First-principles data

Task: estimate the PBEsol ΔSCF on r2SCAN+rVV10 geometries result for a surface Ta atom (bonded to 10 Ta, and to O and C of the adsorbate; 0.1 Å above the adsorbate-free surface's top heavy atom; one of 5 alike) beside reacted W(CO)6 (split into C5O5W (on Ta) and CO (on Ta)) on bare Ta(110) slab (adsorption density 0.81 nm⁻²) (remark: its lab check passed, but had no case like this; other products may be lower).
Answer: core-level Ta 4f7/2 binding energy (from the Fermi level, calibrated to one measured line) 22.26 eV and core-level Ta 4f7/2 binding-energy shift (relative to the substrate's own line) 0.69 eV

Task: estimate the PBEsol ΔSCF on r2SCAN+rVV10 geometries result for a Ta atom (in C12H29N3Ta; bonded to 3 N, and to O of the surface) of reacted Ta(NtBu)(NEt2)3 (split into C12H29N3Ta (on O and Zr) and C4H10N (on Zr)) on clean (-111) face of ZrO2 in the monoclinic phase (adsorption density 0.56 nm⁻²) (remark: its lab check passed, but had no case like this; its calibration, in a metal, may not carry over; other products may be lower; less sure for a transition metal in a compound).
Answer: core-level Ta 4f7/2 binding energy (from the vacuum level of the adsorbate-free surface, calibrated to one measured line) 29.56 eV

Q: What does PBEsol ΔSCF on r2SCAN+rVV10 geometries give for a surface Ta atom (bonded to 5 O, and to O of the adsorbate; 1.9 Å below the adsorbate-free surface's top heavy atom) beside reacted acetic acid (split into C2H3O2 (on Ta) and H (on O)) on a-Ta2O5 functionalized with OH at 4.7 groups/nm² (adsorption density 0.79 nm⁻²) (remark: its lab check passed, but had no case like this; one small patch, and a learned potential made the glass; the surface is metastable, as it has a lower form; its calibration, in a metal, may not carry over; other products may be lower; less sure for a transition metal in a compound)?
A: The core-level Ta 4f7/2 binding energy (from the vacuum level of the adsorbate-free surface, calibrated to one measured line) is 30.57 eV.

Q: What does PBEsol ΔSCF on r2SCAN+rVV10 geometries give for a Ta atom (bonded to 5 F, and to Ni of the surface) of intact adsorbed TaF5 on bare, unpassivated NiSi(010) (space group No. 62, Pnma setting, b shortest) (adsorption density 0.89 nm⁻²) (remark: its lab check passed, but had no case like this; the thin slab distorts; the surface is metastable, as it has a lower form; partly dissociated, with a bond stretched by over 18%; its calibration, in a metal, may not carry over; at best metastable, as a reacted form is lower; less sure for a transition metal in a compound)?
A: The core-level Ta 4f7/2 binding energy (from the Fermi level, calibrated to one measured line) is 25.94 eV.